rock-salt scandium monophosphide (Fm-3m, cubic), substitutional S on the P site (SP), substituted fraction x = 1/27 / DFT-HSE06 / electronic DOS in a window of about ±0.4 eV centered on the Fermi energy: 0.087 states/eV per atom
C15 TiCo2 / DFT (LDA) / electronic DOS in a window of about ±0.4 eV centered on the Fermi energy: 1.426 states/eV per atom
tetragonal MgAu14Al (P4/mmm, tetragonal), neutral Au vacancy (VAu) (site 3 of 5), 32 atoms/cell / DFT-r2SCAN / electronic DOS in a window of about ±0.4 eV centered on the Fermi energy: 0.294 states/eV per atom
tetragonal ZrPd5As (P4/mmm, tetragonal) / r²SCAN+D3(BJ) / electronic DOS in a window of about ±0.4 eV centered on the Fermi energy: 0.347 states/eV per atom